First-principles data

| crystal | space group | functional | calculated E_g^dir [eV] |
|---|---|---|---|
| Ti4OS7 | P21/m, no. 11 | HSE | 0.73 |
| Rb3As | P63/mmc | HSE | 0.56 |
| ZnBeSi2O6 | C2, no. 5 | r²SCAN | 5.25 |
| LiTiPtIn | F-43m | HSE | 1.95 |